{"formula": "Al1 As1 Ga1 Sb1(010) surface", "sg": "Pmc21", "case": "thickness t = 7.2 Å", "xc": "HSE06", "E_vac − E_VBM [eV]": 5.0}
{"formula": "K2NiF4-type dicalcium silicate(100) surface", "case": "thickness t = 3.6 Å", "xc": "r²SCAN", "E_vac − E_VBM [eV]": 4.5}
{"formula": "As2 Cd2 K1 Rb1(11-20) surface", "sg": "P-3m1", "case": "thickness t = 9.0 Å", "xc": "r²SCAN", "E_vac − E_VBM [eV]": 3.9}
{"formula": "calcium peroxide (CaO2)", "case": "(001)-oriented slab, slab thickness of about 14 Å", "xc": "HSE06", "E_vac − E_VBM [eV]": 4.9}
{"formula": "BiSb3Te6", "case": "(010) film, about 8 Å thick (on the ordered crystal's own axes), with S for the outermost Te", "xc": "r²SCAN", "E_vac − E_VBM [eV]": 5.1}
{"formula": "Al1 Ga4 Sb5(100) surface", "sg": "I-4", "case": "thickness t = 19.4 Å", "xc": "PBEsol", "E_vac − E_VBM [eV]": 4.7}
{"formula": "Ge1 S2 Se2 Sn1", "sg": "P21/m", "case": "ultrathin sheet, 3 monolayers", "xc": "rev-vdW-DF2", "remark": "doubtful", "E_vac − E_VBM [eV]": 6.2}
{"formula": "Sr2ZnO2I2", "sg": "I4/mmm", "case": "sheet, 1 layer", "xc": "HSE06+D3", "E_vac − E_VBM [eV]": 6.2}
{"formula": "Ga1 S2", "sg": "P-1", "case": "ultrathin sheet, 3 monolayers", "xc": "vdW-DF-cx", "E_vac − E_VBM [eV]": 4.9}
{"formula": "Ag2CdGeSeTe3", "sg": "Cm", "case": "(010) surface, 13.3 Å film", "xc": "r²SCAN", "E_vac − E_VBM [eV]": 5.4}
{"formula": "Ag1 Cd2 Ga1 Se4(010) surface", "sg": "Cm", "case": "thickness t = 4.2 Å", "xc": "HSE06", "E_vac − E_VBM [eV]": 6.2}
{"formula": "Cd1 Hg2 Te5 Zn2(100) surface", "sg": "I-4m2", "case": "thickness t = 6.7 Å", "xc": "LDA", "E_vac − E_VBM [eV]": 5.1}